Compound  Space group  Method  Remark  Formation energy [eV per atom]
MgSnO3  I4/mcm  MACE-MPA-0 (machine-learned potential)  -  -1.90
HgMgPBr  #160  PET-OMat-S (machine-learned potential)  -  -0.48
In2Sc3N5  #166  GGA-PBE  doubtful: it includes the strain energy of another functional's geometry  -1.04
InSc2  #194  GGA-PBE  -  -0.38